La2SeSO6Cl2 (Pm) by DFT-r2SCAN → computed VBM–CBM gap 4.35 eV
wolframite-type zinc molybdenum oxide, +3% uniaxial strain along [001], other dimensions held by DFT-PBEsol → strain energy 7.924 meV/atom, uniaxial stress (tension positive) 7.598 GPa
In2LuAlSe2S4 (P1) by DFT-PBEsol → average volume per atom 22.0 A^3/atom
AlIn3N2PAs (P1), -3% uniaxial strain along [001] by PET-MAD-S 1.6 (machine-learned potential) (remark: without LO-TO splitting) → highest-frequency Γ mode without LO–TO splitting 657 cm^-1
AlPS4 (aluminium thiophosphate) (I222) by PBEsol+D3 → computed Eg (direct) 2.587 eV
Al6PAs4Sb (Pmm2) by DFT-r2SCAN (remark: doubtful: two programs disagree under PBEsol) → harmonic average of the effective mass of holes over crystal directions 0.413 m_e
Ni5Sb (Cmmm) by DFT-r2SCAN → D_calc 9.725 g/cm³, average nearest-neighbour interatomic distance 2.496 Å, a-axis lattice constant 3.676 Å, b-axis lattice constant 10.58 Å, unit cell dimension c 3.647 Å, average distance from the Sb site to its 12 nearest neighbors 2.585 Å
rock-salt magnesium selenide (Fm-3m), at 3 GPa by DFT-r2SCAN → a-axis lattice constant 5.389 Å, D_calc 4.382 g/cm³, average nearest-neighbour interatomic distance 2.695 Å, shortest Se–neighbor distance in the first coordination shell 2.695 Å, maximum first-shell bond length around selenium 2.695 Å, volumetric change -4.030 % [lab value: MgSe (NaCl type, Fm-3m) at ambient pressure: a = 5.451 Å; MgSe (rock salt, Fm-3m) at ambient pressure: density = 4.21 g/cm³]
RbNa2AgO2 (Pnnm) by DFT-r2SCAN (remark: doubtful) → harmonic average of the effective mass of holes over crystal directions 5.611 m_e
HfZrCo2Zn (Imm2), +2.25% uniaxial strain along [010], other dimensions held by DFT-r2SCAN → average nearest-neighbour interatomic distance 2.483 Å, shortest Hf–neighbor distance in the first coordination shell 2.625 Å, maximum first-shell bond length around hafnium 3.389 Å
TaCuGaAl (Pmmm) by N12 → density of electronic states g(E) within roughly 0.2 eV on either side of the Fermi level 0.234 states/eV per atom, ⟨vF⟩ 6.977 10⁵ m/s, shear modulus (VRH average) 95.33 GPa, Young's modulus (Voigt–Reuss–Hill average) 237.8 GPa, ħω_p (directional average) 5.143 eV, direction-averaged ρλ 15.91 10⁻¹⁶ Ω m²
NaRuO3 (R-3c) by DFT-HSE06 → average volume per atom 10.7 A^3/atom
Au3In (Pmmn), at 6 GPa by rMS-RPBEl → density of electronic states g(E) within roughly 0.2 eV on either side of the Fermi level 0.288 states/eV per atom
NiSn (P6_3/mmc), +0.75% uniaxial strain along [0001] by DFT-HSE06 → lowest optical phonon frequency at Γ (imaginary shown as negative) 135.0 cm^-1
BiSbAlS4Cl (Cm) by r2SCAN+D3(BJ) → ΔEf -0.85 eV atom⁻¹
Ba4AsSe2I (P2/m) by WC → computed Eg (direct) 0.346 eV
Ti6PdIn (Pm-3) by HISS → average volume per atom 16.7 A^3/atom
SrCaPt2Ga (Imm2), -0.5% biaxial strain in the (010) plane by DFT-PBEsol → average volume per atom 21.7 A^3/atom
InGa2Al3Sb6 (P3m1), at 4 GPa by PBEsol+D3(BJ) → computed VBM–CBM gap 0.41 eV
rutile VO2 (P42/mnm), at 2.5 GPa by PET-OMat-S (machine-learned potential) (remark: doubtful: it relaxed to a cell whose proportions differ from the given one's by over 8%; without LO-TO splitting) → highest-frequency Γ mode without LO–TO splitting 780 cm^-1 [lab value: VO2 (low-temperature phase, P21/c) at ambient pressure: highest zone-centre phonon = 710 cm⁻¹ (infrared-active, E perpendicular to a_m, infrared spectroscopy)]
CsKScBiSe4 (P2/m) by WC → harmonic average of the effective mass of holes over crystal directions 0.744 m_e
Rb2LiRhBr6 (P-3m1) by AM05 → mean electronic dielectric constant ε∞ 3.668, direction-averaged n(0) 1.915
Ti2C (dititanium carbide) (Fd-3m) by DFT (LDA) (remark: doubtful: it includes the strain energy of another functional's geometry) → ΔEf -0.71 eV atom⁻¹
K2HgSnSe4 (I-42m), +3% biaxial strain in the (001) plane, other dimensions held by DFT-HSE06 (remark: without LO-TO splitting) → highest-frequency Γ mode without LO–TO splitting 241 cm^-1